amorphous InGaZnO4 with a low mass density of 4.75 g cm⁻³, nearest metal to an H on metal at an O vacancy holding one H (charge -1; with two electrons trapped on metals) / LAK ΔSCF on r²SCAN geometries (remark: not checked against measurements; a learned potential made the glass; without the cell's charged background, about 0.2 eV higher per unit of positive charge; some sites may ionize in a larger cell; most sites are probably less stable than at charge +1) / core-level Zn 2p binding-energy shift (relative to its element's mean in the defect-free film, mean over 4 sites where that is Zn) -0.19 eV / core-level Zn 2p binding-energy shift (relative to its element's mean in the defect-free film, lowest of 4 sites where that is Zn) -0.80 eV / core-level Zn 2p binding-energy shift (relative to its element's mean in the defect-free film, highest of 4 sites where that is Zn) 0.27 eV
amorphous oxide of In and Zn in the atomic ratio 1:2, nearest metal to an H on metal at an O vacancy holding one H (charge +1) / HSE06 ΔSCF on r²SCAN geometries (remark: not checked against measurements; a learned potential made the glass; without the cell's charged background, about 0.2 eV higher per unit of positive charge; some sites include a lasting rearrangement of the glass) / core-level Zn 2p binding-energy shift (relative to its element's mean in the defect-free film, mean over 5 sites where that is Zn) 0.27 eV / core-level Zn 2p binding-energy shift (relative to its element's mean in the defect-free film, lowest of 5 sites where that is Zn) -0.04 eV / core-level Zn 2p binding-energy shift (relative to its element's mean in the defect-free film, highest of 5 sites where that is Zn) 0.53 eV
amorphous oxide with a metal composition of In:Ga:Zn = 1:3:6, Zn atom (with a share of the trapped electrons; neighbours O at 2.00, 2.07 and 2.21 Å; nearest metal Zn at 2.58 Å; 1.59 Å from the defect) at an O vacancy (charge 0; the missing O was bonded to 1 Ga and 3 Zn; nearest metals Zn at 1.4 Å, Zn at 1.6 Å, Zn at 2.0 Å, Ga at 2.5 Å and Zn at 2.9 Å) / LAK ΔSCF on r²SCAN geometries (remark: not checked against measurements; a learned potential made the glass) / core-level Zn 2p binding-energy shift (relative to its element's mean in the defect-free film) 0.07 eV
amorphous oxide with a metal composition of In:Ga:Zn = 5:1:6, Zn atom (neighbours O at 1.89, 1.91, 1.96 and 2.13 Å; nearest metal Zn at 2.74 Å; 2.26 Å from the defect) at interstitial H (charge +1; as a hydroxyl; nearest metals Zn at 2.2 Å, Zn at 2.3 Å, Zn at 2.4 Å, In at 2.8 Å and In at 2.9 Å) / r²SCAN ΔSCF (remark: not checked against measurements; a learned potential made the glass; without the cell's charged background, about 0.2 eV higher per unit of positive charge) / core-level Zn 2p binding-energy shift (relative to its element's mean in the defect-free film) 0.15 eV
amorphous oxide of In and Zn in the atomic ratio 1:5, Zn atom (neighbours O at 1.94, 1.95, 1.96 and 2.09 Å; nearest metal Zn at 2.91 Å; 2.46 Å from the defect) at interstitial H (charge +1; as a hydroxyl; nearest metals Zn at 2.4 Å, Zn at 2.5 Å, Zn at 2.5 Å, Zn at 2.6 Å and Zn at 2.7 Å) / HSE06 ΔSCF on r²SCAN geometries (remark: not checked against measurements; a learned potential made the glass; includes a lasting rearrangement of the glass; without the cell's charged background, about 0.2 eV higher per unit of positive charge) / core-level Zn 2p binding-energy shift (relative to its element's mean in the defect-free film) 0.09 eV
amorphous In-Ga-Zn oxide (In:Ga:Zn = 3:1:2), Zn atom (neighbours O at 1.89, 1.99, 2.02 and 2.06 Å; nearest metal Zn at 2.90 Å), defect-free, quenched sample 1 / r²SCAN ΔSCF (remark: not checked against measurements; a learned potential made the glass) / core-level Zn 2p binding-energy shift (relative to its element's mean in the defect-free film) 0.19 eV
amorphous In-Ga-Zn oxide (In:Ga:Zn = 5:1:3), Zn atom (neighbours O at 1.91, 1.98, 2.02 and 2.04 Å; nearest metal Zn at 2.99 Å; 3.75 Å from the defect) at interstitial H (charge +1; as a hydroxyl; nearest metals Zn at 2.4 Å, In at 2.5 Å, In at 2.8 Å, In at 3.0 Å and In at 3.1 Å) / LAK ΔSCF on r²SCAN geometries (remark: not checked against measurements; a learned potential made the glass; without the cell's charged background, about 0.2 eV higher per unit of positive charge) / core-level Zn 2p binding-energy shift (relative to its element's mean in the defect-free film) 0.20 eV
amorphous oxide with a metal composition of In:Ga:Zn = 1:1:2, Zn atom (with a share of the trapped electrons; neighbours O at 1.94, 2.02 and 2.17 Å; nearest metal In at 2.63 Å; 2.33 Å from the defect) at interstitial H (charge -1; as a hydroxyl; nearest metals Zn at 2.3 Å, Zn at 2.4 Å, In at 2.5 Å, Zn at 2.8 Å and Zn at 3.1 Å) / LAK ΔSCF on r²SCAN geometries (remark: not checked against measurements; a learned potential made the glass; metals trap two of the electrons, and in HSE06 such forms are almost never as stable as charge +1; without the cell's charged background, about 0.2 eV higher per unit of positive charge) / core-level Zn 2p binding-energy shift (relative to its element's mean in the defect-free film) 0.02 eV